At the transition-state theory on rev-vdW-DF2//r2SCAN+rVV10 level, the reaction MoO2Cl2 → MoO2Cl* + Cl* at a full inhibitor layer of aniline (bound by aniline → C6H6N* + ½ H2; 2.6 per nm²), less one molecule per cell, on clean Mo(110) (surface cell area 1.54 nm², p = 10 Pa) (remark: not checked against measurements; the product can fall back, so it assumes a further step that takes 1 s; with estimated vibrations) shows a log10 of the net rate per site in s⁻¹, ignoring competing reactions (250 °C) of -0.8, a log10 of the net rate per site in s⁻¹, ignoring competing reactions (400 °C) of -0.6 and a log10 of the net rate per site in s⁻¹, ignoring competing reactions (550 °C) of -0.5.

According to HISS, F on O's site in α-quartz SiO2 in P3221 (net spin 1 μB at charge 0 and 0 μB at charge -1, in a metastable form at charge 0) (remark: one charge is never the lowest (negative U); it has rearranged away from the named sites; this method missed its lab check) has a transition level above valence band (0/-1) of 5.45 eV and a transition level below conduction band (0/-1) of 3.52 eV.